Formula, Case, Theory, Remark, Result
gaseous OsOCl, name: chlorooxoosmium, binary-encounter-Bethe (BEB) theory on G0W0 levels//ωB97X-D3(BJ), not checked against measurements, maximum total electron ionization cross section σ_max 10.8 Å²; peak position of the electron-impact ionization cross section 74 eV
gaseous GaMe(O2CH), name: (formato)(methyl)gallium, binary-encounter-Bethe (BEB) theory on Hartree-Fock orbitals with an ωB97M-V threshold, this method missed its lab check, maximum total electron ionization cross section σ_max 10.1 Å²
gaseous SiF2(OH)2, name: difluorodihydroxysilane, binary-encounter-Bethe (BEB) theory on Hartree-Fock orbitals with an ωB97M-V threshold, this method missed its lab check, maximum total electron ionization cross section σ_max 7.19 Å²
gaseous Si(OH)(OEt)2, name: diethoxo(hydroxo)silicon, binary-encounter-Bethe (BEB) theory on G0W0 levels//ωB97X-D3(BJ), this method missed its lab check, maximum total electron ionization cross section σ_max 20.1 Å²
gaseous Ba(OH)2, name: dihydroxobarium, binary-encounter-Bethe (BEB) theory on G0W0 levels//ωB97X-D3(BJ), "this method missed its lab check; too low, as an outer core shell is left out", maximum total electron ionization cross section σ_max 9.23 Å²
gaseous LaF, name: lanthanum monofluoride, binary-encounter-Bethe (BEB) theory on G0W0 levels//ωB97X-D3(BJ), not checked against measurements; spin-contaminated, maximum total electron ionization cross section σ_max 8.76 Å²; peak position of the electron-impact ionization cross section 51 eV
gaseous Ni(MeCp)F, name: fluoro(methylcyclopentadienyl)nickel, binary-encounter-Bethe (BEB) theory on G0W0 levels//ωB97X-D3(BJ), not checked against measurements, maximum total electron ionization cross section σ_max 18.2 Å²; peak position of the electron-impact ionization cross section 89 eV
gaseous ClF5, name: chlorine pentafluoride, binary-encounter-Bethe (BEB) theory on Hartree-Fock orbitals with an ωB97M-V threshold, this method missed its lab check, maximum total electron ionization cross section σ_max 7.20 Å²
gaseous NHBr, name: bromohydridonitrogen, binary-encounter-Bethe (BEB) theory on Hartree-Fock orbitals with an ωB97M-V threshold, this method missed its lab check, maximum total electron ionization cross section σ_max 5.97 Å²
gaseous TaH4, name: tantalum tetrahydride, binary-encounter-Bethe (BEB) theory on G0W0 levels//ωB97X-D3(BJ), not checked against measurements, maximum total electron ionization cross section σ_max 7.71 Å²; peak position of the electron-impact ionization cross section 60 eV
gaseous AlH2(OMe), name: dihydrido(methoxo)aluminium, binary-encounter-Bethe (BEB) theory on G0W0 levels//ωB97X-D3(BJ), this method missed its lab check, maximum total electron ionization cross section σ_max 8.49 Å²
gaseous SiF3(OCH2CF3), "name: trifluoro(2,2,2-trifluoroethoxy)silane", binary-encounter-Bethe (BEB) theory on G0W0 levels//ωB97X-D3(BJ), this method missed its lab check, maximum total electron ionization cross section σ_max 13.9 Å²
gaseous SiF2(OtBu), name: (tert-butoxo)difluorosilicon, binary-encounter-Bethe (BEB) theory on G0W0 levels//ωB97X-D3(BJ), this method missed its lab check, maximum total electron ionization cross section σ_max 17.2 Å²
gaseous OsMe, name: methylosmium, binary-encounter-Bethe (BEB) theory on G0W0 levels//ωB97X-D3(BJ), not checked against measurements, maximum total electron ionization cross section σ_max 11.3 Å²; peak position of the electron-impact ionization cross section 62 eV
gaseous TeOBr2, name: dibromooxotellurium, binary-encounter-Bethe (BEB) theory on G0W0 levels//ωB97X-D3(BJ), this method missed its lab check, maximum total electron ionization cross section σ_max 14.4 Å²
gaseous AlCl(NiPr2), name: chloro(diisopropylamido)aluminium, binary-encounter-Bethe (BEB) theory on Hartree-Fock orbitals with an ωB97M-V threshold, this method missed its lab check, maximum total electron ionization cross section σ_max 23.7 Å²
gaseous TePhCl, name: chloro(phenyl)tellurium, binary-encounter-Bethe (BEB) theory on Hartree-Fock orbitals with an ωB97M-V threshold, this method missed its lab check, maximum total electron ionization cross section σ_max 20.4 Å²
gaseous Si(iBu)Cl2, name: dichloro(isobutyl)silicon, binary-encounter-Bethe (BEB) theory on G0W0 levels//ωB97X-D3(BJ), this method missed its lab check, maximum total electron ionization cross section σ_max 21.6 Å²
gaseous CdI2, name: cadmium diiodide, binary-encounter-Bethe (BEB) theory on G0W0 levels//ωB97X-D3(BJ), this method missed its lab check, maximum total electron ionization cross section σ_max 15.2 Å²
gaseous 2-C4F8, name: (E)-octafluoro-2-butene, binary-encounter-Bethe (BEB) theory on G0W0 levels//ωB97X-D3(BJ), this method missed its lab check, maximum total electron ionization cross section σ_max 14.9 Å²
gaseous FeF2(CO)3, name: tricarbonyldifluoroiron, binary-encounter-Bethe (BEB) theory on G0W0 levels//ωB97X-D3(BJ), not checked against measurements, maximum total electron ionization cross section σ_max 14.8 Å²; peak position of the electron-impact ionization cross section 106 eV
gaseous SiH2(PMe3), name: dihydrido(trimethylphosphine)silicon, binary-encounter-Bethe (BEB) theory on G0W0 levels//ωB97X-D3(BJ), this method missed its lab check, maximum total electron ionization cross section σ_max 18.6 Å²
gaseous Mo(CO)5(CNMe), name: pentacarbonyl(methyl isocyanide)molybdenum, binary-encounter-Bethe (BEB) theory on G0W0 levels//ωB97X-D3(BJ), not checked against measurements, maximum total electron ionization cross section σ_max 28.5 Å²; peak position of the electron-impact ionization cross section 82 eV
gaseous Rh(NH3), name: amminerhodium, binary-encounter-Bethe (BEB) theory on Hartree-Fock orbitals with an ωB97M-V threshold, not checked against measurements, maximum total electron ionization cross section σ_max 11.3 Å²
gaseous GeMe3I, name: iodotrimethylgermane, binary-encounter-Bethe (BEB) theory on G0W0 levels//ωB97X-D3(BJ), this method missed its lab check, maximum total electron ionization cross section σ_max 19.0 Å²
gaseous Al(NCO)3, name: tris(isocyanato)aluminium, binary-encounter-Bethe (BEB) theory on G0W0 levels//ωB97X-D3(BJ), this method missed its lab check, maximum total electron ionization cross section σ_max 15.6 Å²
gaseous TeF4, name: tellurium tetrafluoride, binary-encounter-Bethe (BEB) theory on G0W0 levels//ωB97X-D3(BJ), this method missed its lab check, maximum total electron ionization cross section σ_max 8.35 Å²
gaseous Ru(dmbd)(CO)3, "name: tricarbonyl(2,3-dimethylbutadiene)ruthenium", binary-encounter-Bethe (BEB) theory on G0W0 levels//ωB97X-D3(BJ), not checked against measurements, maximum total electron ionization cross section σ_max 31.3 Å²; peak position of the electron-impact ionization cross section 78 eV
gaseous SiMe3(tBu), name: (tert-butyl)trimethylsilane, binary-encounter-Bethe (BEB) theory on Hartree-Fock orbitals with an ωB97M-V threshold, this method missed its lab check, maximum total electron ionization cross section σ_max 22.6 Å²
gaseous NbCl4(NHMe), name: tetrachloro(methylamido)niobium, binary-encounter-Bethe (BEB) theory on G0W0 levels//ωB97X-D3(BJ), not checked against measurements, maximum total electron ionization cross section σ_max 23.8 Å²; peak position of the electron-impact ionization cross section 70 eV
gaseous SiF3(Me-amd), "name: (N,N'-dimethylacetamidinato)trifluorosilane", binary-encounter-Bethe (BEB) theory on Hartree-Fock orbitals with an ωB97M-V threshold, this method missed its lab check, maximum total electron ionization cross section σ_max 17.4 Å²
gaseous SiF2(NHMe), name: difluoro(methylamido)silicon, binary-encounter-Bethe (BEB) theory on Hartree-Fock orbitals with an ωB97M-V threshold, this method missed its lab check, maximum total electron ionization cross section σ_max 9.04 Å²